First-principles data

| formula | space group | case | method | result |
|---|---|---|---|---|
| Y3TiO6 | P-62m | P substituting for O (next to 2 Ti), 16.7% P | r2SCAN meta-GGA | D(E) averaged from about 0.4 eV below to about 0.4 eV above EF 0.001 states/eV per atom; net spin magnetization integrated over the cell 0.001 Bohr magnetons; maximum site-projected spin moment 0.000 Bohr magnetons |
| WReO6 | P4/mmm, #123 | Cl replacing O (Cl_O) (next to 2 W), x_Cl = 16.7% | rVV10 | D(E) averaged from about 0.4 eV below to about 0.4 eV above EF 0.410 states/eV per atom |
| Zr2CN | P-6m2, #187 | - | DFT (PBE) | D(E) averaged from about 0.4 eV below to about 0.4 eV above EF 0.264 states/eV per atom |
| HfZrWMo3 | R3m, #160 | Fe replacing Mo (Fe_Mo), 1 of 12 replaced | DFT (PBEsol) | D(E) averaged from about 0.4 eV below to about 0.4 eV above EF 0.637 states/eV per atom; near-EF spin polarization 3.49 %; net spin magnetization integrated over the cell 0.565 Bohr magnetons |